Q: What does ωB97M-V/SMD//B3LYP-D4 with no outer waters give for aqueous [Ce(H3SiO4)2(H2O)6]²⁺ (dodecahedral, singlet, ligand bound by 2 O, protonated at O ×6; ligand, in any protonation state: silicate)?
A: The lowest Wiberg bond order from Ce to the ligand's O is 1.1, the highest Wiberg bond order from Ce to the ligand's O is 1.11, the lowest Wiberg bond order from Ce to water is 0.31 and the highest Wiberg bond order from Ce to water is 0.37.